HSE06 gives the (001) facet of barium tin sulfide (BaSnS3) (Pnma, No. 62) (terminated by a half-occupied layer of S over Sn, S, Ba, S, S, Ba, S, Sn and 2 S, from the bulk band edges) an IP of 6.60 eV.

HSE06 predicts that the (110) facet of GeS2Se2Sr2 (Ama2, No. 40) (terminated by Se over S, from the bulk band edges) has an electron affinity χ of 3.59 eV.